r2SCAN gives a random substitutional alloy of Cu2Zn0.667Mg0.333SiSe4 in Pmn2_1 a ΔEf of -0.54 eV atom⁻¹. r2SCAN+rVV10 gives a random substitutional alloy of AgxCu1−xInSe2 (x = 0.375) in I-42d a ΔEf of -0.52 eV atom⁻¹.